Computed values

* BN3Zr4 in #221: r²SCAN surface energy γ of the lowest-energy face in its most stable termination at the nitrogen-rich limit 1.54 J/m^2, Φ (lowest-energy face, lowest-energy termination, N-rich limit) 2.26 eV
* OZn2Zr3 in #213: revTPSS ΔEf -1.1 eV per atom
* Co3Ir in #221, isolated Sb impurity: r²SCAN solution energy of Sb 0.58 eV, solution energy of Sb at the solubility limit 1.24 eV, change in crystal volume on incorporating a single antimony impurity 7.8 Å³
* (111) La3Tl surface in #221: r²SCAN adsorption energy of intact NH3 (r²SCAN) -0.74 eV